When BaSr2As2 (P-3m1) is calculated with r²SCAN + spin-orbit coupling, the Seebeck coefficient at zero doping and T = 900 K is -606 μV K⁻¹.
When CaMoSbO6 (C2/c) is calculated with r²SCAN+U, the Ca-projected mean phonon frequency is 188 cm^-1, the Mo-projected mean phonon frequency is 248 cm^-1, the Sb-projected mean phonon frequency is 224 cm^-1 and the O-projected mean phonon frequency is 447 cm^-1.
When Ba2ZnGe2O7 (P-42_1m) (300 K) is calculated with r²SCAN, the cubic anharmonic force as a percentage of the harmonic force at classical thermal displacements is 17, the four-phonon share of heat-carrying phonon scattering in per cent is 11 and the percentage contribution of tunneling to thermal conductivity is 14.
When electrons as charge carriers in Y2MoSiO8 (I-4) is calculated with HSE06 + spin-orbit coupling, the thermoelectric power (TEP) at room temperature with doping of 1e+18 per cubic centimetre is -679 μV K⁻¹, the thermoelectric power (TEP) at room temperature with doping of 1e+19 per cubic centimetre is -481 μV K⁻¹, the thermoelectric power (TEP) at room temperature with doping of 1e+20 per cubic centimetre is -283 μV K⁻¹ and the thermoelectric power (TEP) at room temperature with doping of 1e+21 per cubic centimetre is -94 μV K⁻¹.
When Cu2ScGaO4 (P-3m1) is calculated with r²SCAN, the 1D u_rms(Cu) at 0 K is 0.050 Å, the 1D u_rms(Sc) at 0 K is 0.042 Å, the 1D u_rms(Ga) at 0 K is 0.037 Å and the 1D u_rms(O) at 0 K is 0.052 Å.
We ran r²SCAN+U on SrFeCr2O8 (C2/m) (remark: has imaginary modes; without LO-TO splitting) and found that its highest optical phonon frequency at Γ is 965 cm^-1.
When chromium antimony triselenide (Pnma) is calculated with r²SCAN+rVV10 and PBEsol+U, the low-frequency dielectric constant is 34.
We ran r²SCAN on lanthanum heptatantalate (P-6c2) (remark: without LO-TO splitting) and found that its highest optical phonon frequency at Γ is 991 cm^-1.